DFT results

NaAgCl6 in P-1, point defect Br(Cl) (3-fold site), 1-in-24 replacement by r²SCAN+D3(BJ) => a-axis length 4.047 Å, b-axis lattice constant 6.739 Å, length of lattice vector c 8.465 Å, average distance from the dopant site to its nearest neighbor 2.455 Å, relative change in mean atomic volume 1.305 %